{"formula": "Sc4Ni4GaSi3", "sg": "P2/m", "xc": "AM05", "remark": "doubtful: it includes the strain energy of another functional's geometry", "ΔHf [eV/atom]": -0.79}